In4SnSe7 [Pc, no. 7] / HSE / calculated energy band gap 2.16 eV
Sr3Ga8Ti3O20 [P-1] / HSE / calculated lowest direct bandgap 1.63 eV